compound  symmetry  case  functional  remark  result
TbNiGe  Pnma  -  PBE  -  mean atomic volume 17.9 Å³/atom
Ti2CGe MAX phase  -  -  r2SCAN  doubtful: it includes the strain energy of another functional's geometry  ΔEf -0.91 eV/atom
TiSiN2O  P2_1  +3% (001) biaxial strain  PET-OMat-S (machine-learned potential)  -  E_strained − E_unstrained 12.46 meV atom⁻¹; mean biaxial stress (tension positive) 4.763 GPa
Ca2SnTeO6  C2/m  -  PBE  -  mean atomic volume 13.8 Å³/atom
TiAg  Pm-3m  constrained to the LuAg lattice  MACE-MPA-0 (machine-learned potential)  without LO-TO splitting  highest Γ-point phonon frequency 95 cm-1
Sr2SnS4  Ama2  +1% uniaxial strain along [100]  HSE06@PBE  -  calculated E_gap 3.54 eV
GeSc2Se2Te2  I-4m2  -2.4% (001) biaxial strain  TASK  -  hole effective mass (harmonic mean over directions) 0.150 mₑ
NiAu2Cu  C2/m  at 3 gigapascals  PBE  doubtful  mean density of states in a window of roughly ±0.2 eV centred on EF 0.566 states/eV per atom
Al2AsSb  P3m1  +1% (0001) biaxial strain  PBEsol  without LO-TO splitting  highest Γ-point phonon frequency 350 cm-1
ScAlN2  Cm  -1.5% (010) biaxial strain  r2SCAN  -  mean atomic volume 12.1 Å³/atom
Co4TiZrSi4  C2/m  -  PBEsol  -  mean density of states in a window of roughly ±0.2 eV centred on EF 0.521 states/eV per atom
CoNiO2  R-3m  +1.2% (11-20) biaxial strain  rigid-ion Morse (force field)  -  E_strained − E_unstrained 2.916 meV atom⁻¹; mean biaxial stress (tension positive) 4.094 GPa
PtAu  P-6m2  -1% uniaxial strain along [0001]  EAM (force field)  -  mean atomic volume 16.0 Å³/atom
Nb3RuCN2  I4mm  at 4 GPa  PBE  -  mean atomic volume 11.7 Å³/atom
MgCdCl4  -  2D slab  PBE  -  valence band maximum below the vacuum level 7.96 eV
Ba3ZrTi2O9  P4mm  at 15 GPa  PBEsol  doubtful  hole effective mass (harmonic mean over directions) 1.190 mₑ